Simulation summary

With PBE, we obtain for AgSbS2 [R3m] an energy of formation of -0.13 eV per atom. Measurements on AgSbS2 (phase not stated) find a formation enthalpy of -103 kJ/mol (298 K, EMF).
With PET-OMAD-S (machine-learned potential), we obtain for Hf3Zr3N4 [C2/m] an energy of formation of -1.63 eV per atom.